Compound; System; Method; Photon energy of the first bright exciton (counted from HSE06's gap) [eV]
β-ZrNI; gap: HSE06; the Bethe-Salpeter equation (on r2SCAN's bands, from HSE06's gap); 2.67